Calculated properties

Within GGA-PBEsol, RbBrF2 (R-3m) (-0.75% biaxial strain in the (0001) plane) (remark: without LO-TO splitting) is found to have an ω_max(Γ) of 457 cm⁻¹. Al1 Au5 Hf1 (P4/mmm) was studied in GGA-PBEsol, where its lowest Γ-point phonon frequency excluding acoustic modes (imaginary reported as negative) equals 46.75 cm⁻¹, its phonon resistivity ρ_ph perpendicular to c at T = 300 K equals 26.55 μΩ·cm, its phonon-limited electrical resistivity ρ_c at 300 K equals 25.02 μΩ·cm, its electron-phonon interaction constant lambda equals 0.578 and its electronic MFP λ_e (T = 300 K) equals 4.798 nm. Within GGA-PBEsol, hafnium germanate (I41/a) (+2.4% uniaxial strain along [100], other dimensions held) (remark: doubtful: two programs disagree under PBEsol) is found to have a ΔE vs. the undeformed cell of 7.579 meV per atom. Ge1 Si3 Y4 (Cm) was studied in r²SCAN, where its average bond length from Si to its 2 closest atoms equals 2.529 angstrom and its average bond length from Ge to its 2 closest atoms equals 2.583 angstrom.